| compound | system | theory | remark | result |
|---|---|---|---|---|
| neutral C atom interacting with a neutral Ru atom in vacuum | ΔE = E_pair − ΣE_atom, lowest electronic state identified | scalar-relativistic ωB97M-V | not checked against measurements | interatomic potential energy U(r) at r = 0.15 Å 8711.9 eV; interatomic potential energy U(r) at r = 0.2 Å 5136.5 eV; interatomic potential energy U(r) at r = 0.25 Å 3266.8 eV; interatomic potential energy U(r) at r = 0.3 Å 2144.8 eV; interatomic potential energy U(r) at r = 0.35 Å 1454.9 eV; interatomic potential energy U(r) at r = 0.4 Å 1020.0 eV |
| neutral Zn atom interacting with a neutral Br atom in vacuum | ΔE = E_pair − ΣE_atom, lowest electronic state identified | scalar-relativistic ωB97M-V | not checked against measurements | interatomic potential energy U(r) at r = 2 Å -1.102 eV; interatomic potential energy U(r) at r = 2.2 Å -1.680 eV |
| neutral Ar atom interacting with a neutral In atom in vacuum | ΔE = E_pair − ΣE_atom, lowest electronic state identified | scalar-relativistic LDA | not checked against measurements | interatomic potential energy U(r) at r = 0.6 Å 931.4 eV; interatomic potential energy U(r) at r = 0.7 Å 549.9 eV; interatomic potential energy U(r) at r = 0.8 Å 331.9 eV; interatomic potential energy U(r) at r = 0.9 Å 209.8 eV; interatomic potential energy U(r) at r = 1 Å 138.3 eV; interatomic potential energy U(r) at r = 1.1 Å 93.74 eV |
| neutral Be atom interacting with a neutral Sc atom in vacuum | ΔE = E_pair − ΣE_atom, lowest electronic state identified | scalar-relativistic LDA | not checked against measurements | interatomic potential energy U(r) at r = 0.7 Å 92.93 eV; interatomic potential energy U(r) at r = 0.8 Å 57.47 eV; interatomic potential energy U(r) at r = 0.9 Å 35.10 eV; interatomic potential energy U(r) at r = 1 Å 21.50 eV; interatomic potential energy U(r) at r = 1.1 Å 13.41 eV; interatomic potential energy U(r) at r = 1.2 Å 8.664 eV |
| neutral F atom interacting with a neutral Cr atom in vacuum | ΔE = E_pair − ΣE_atom, lowest electronic state identified | scalar-relativistic Hartree-Fock | not checked against measurements | interatomic potential energy U(r) at r = 0.9 Å 51.87 eV; interatomic potential energy U(r) at r = 1 Å 33.11 eV; interatomic potential energy U(r) at r = 1.1 Å 20.01 eV; interatomic potential energy U(r) at r = 1.2 Å 10.79 eV; interatomic potential energy U(r) at r = 1.3 Å 4.663 eV; interatomic potential energy U(r) at r = 1.4 Å 0.811 eV |
| an isolated pair of neutral Mo and W atoms | lowest electronic state found, relative to the separate atoms | scalar-relativistic Hartree-Fock | not checked against measurements | interatomic potential energy U(r) at r = 0.8 Å 624.0 eV; interatomic potential energy U(r) at r = 0.9 Å 370.0 eV; interatomic potential energy U(r) at r = 1 Å 221.4 eV |
| neutral Be atom interacting with a neutral Zn atom in vacuum | ΔE = E_pair − ΣE_atom, lowest electronic state identified | scalar-relativistic ωB97M-V | not checked against measurements | interatomic potential energy U(r) at r = 2.4 Å 0.191 eV |
| neutral Ge atom interacting with a neutral Ba atom in vacuum | ΔE = E_pair − ΣE_atom, lowest electronic state identified | scalar-relativistic PBE0 | not checked against measurements | interatomic potential energy U(r) at r = 2.2 Å 0.339 eV; interatomic potential energy U(r) at r = 2.4 Å -0.693 eV; interatomic potential energy U(r) at r = 2.6 Å -1.325 eV |
| neutral Be atom interacting with a neutral Si atom in vacuum | ΔE = E_pair − ΣE_atom, lowest electronic state identified | scalar-relativistic Hartree-Fock | not checked against measurements | interatomic potential energy U(r) at r = 0.6 Å 113.6 eV; interatomic potential energy U(r) at r = 0.7 Å 71.07 eV; interatomic potential energy U(r) at r = 0.8 Å 47.32 eV; interatomic potential energy U(r) at r = 0.9 Å 33.17 eV; interatomic potential energy U(r) at r = 1 Å 24.03 eV; interatomic potential energy U(r) at r = 1.1 Å 17.43 eV |
| neutral Tc atom interacting with a neutral Sn atom in vacuum | ΔE = E_pair − ΣE_atom, lowest electronic state identified | scalar-relativistic Hartree-Fock | not checked against measurements | interatomic potential energy U(r) at r = 0.35 Å 8455.2 eV; interatomic potential energy U(r) at r = 0.4 Å 5804.5 eV; interatomic potential energy U(r) at r = 0.45 Å 4166.5 eV; interatomic potential energy U(r) at r = 0.5 Å 3092.2 eV; interatomic potential energy U(r) at r = 0.6 Å 1779.2 eV; interatomic potential energy U(r) at r = 0.7 Å 1028.5 eV |
| neutral Xe atom interacting with a neutral Lu atom in vacuum | ΔE = E_pair − ΣE_atom, lowest electronic state identified | scalar-relativistic LDA | not checked against measurements | interatomic potential energy U(r) at r = 2.6 Å 0.700 eV; interatomic potential energy U(r) at r = 2.8 Å 0.245 eV; interatomic potential energy U(r) at r = 3 Å 0.028 eV; interatomic potential energy U(r) at r = 3.25 Å -0.087 eV; interatomic potential energy U(r) at r = 3.5 Å -0.123 eV; interatomic potential energy U(r) at r = 3.75 Å -0.125 eV |
| an isolated pair of neutral He and Sc atoms | lowest electronic state found, relative to the separate atoms | scalar-relativistic CCSD(T) | not checked against measurements | interatomic potential energy U(r) at r = 2 Å 0.626 eV; interatomic potential energy U(r) at r = 2.2 Å 0.460 eV; interatomic potential energy U(r) at r = 2.4 Å 0.343 eV; interatomic potential energy U(r) at r = 2.6 Å 0.250 eV; interatomic potential energy U(r) at r = 2.8 Å 0.177 eV; interatomic potential energy U(r) at r = 3 Å 0.121 eV |
| neutral Al atom interacting with a neutral Kr atom in vacuum | ΔE = E_pair − ΣE_atom, lowest electronic state identified | scalar-relativistic LDA | not checked against measurements | interatomic potential energy U(r) at r = 0.2 Å 8874.4 eV; interatomic potential energy U(r) at r = 0.25 Å 5541.5 eV; interatomic potential energy U(r) at r = 0.3 Å 3609.5 eV; interatomic potential energy U(r) at r = 0.35 Å 2456.4 eV; interatomic potential energy U(r) at r = 0.4 Å 1745.0 eV; interatomic potential energy U(r) at r = 0.45 Å 1286.8 eV |
| neutral Ca atom interacting with a neutral Os atom in vacuum | ΔE = E_pair − ΣE_atom, lowest electronic state identified | scalar-relativistic LDA | not checked against measurements; lacks spin-orbit coupling, which matters here | interatomic potential energy U(r) at r = 1.6 Å 2.974 eV; interatomic potential energy U(r) at r = 1.8 Å -1.157 eV; interatomic potential energy U(r) at r = 2 Å -2.495 eV; interatomic potential energy U(r) at r = 2.2 Å -3.184 eV |
| neutral Mn atom interacting with a neutral Ir atom in vacuum | ΔE = E_pair − ΣE_atom, lowest electronic state identified | scalar-relativistic PBE0 | not checked against measurements; lacks spin-orbit coupling, which matters here | interatomic potential energy U(r) at r = 1 Å 136.9 eV; interatomic potential energy U(r) at r = 1.1 Å 81.64 eV; interatomic potential energy U(r) at r = 1.2 Å 47.91 eV; interatomic potential energy U(r) at r = 1.3 Å 27.72 eV; interatomic potential energy U(r) at r = 1.4 Å 15.79 eV; interatomic potential energy U(r) at r = 1.5 Å 8.834 eV |
| neutral Li atom interacting with a neutral B atom in vacuum | ΔE = E_pair − ΣE_atom, lowest electronic state identified | scalar-relativistic ωB97M-V | not checked against measurements | interatomic potential energy U(r) at r = 0.05 Å 3294.0 eV; interatomic potential energy U(r) at r = 0.07 Å 2136.1 eV; interatomic potential energy U(r) at r = 0.1 Å 1313.7 eV; interatomic potential energy U(r) at r = 0.125 Å 954.2 eV; interatomic potential energy U(r) at r = 0.15 Å 726.6 eV; interatomic potential energy U(r) at r = 0.2 Å 457.8 eV |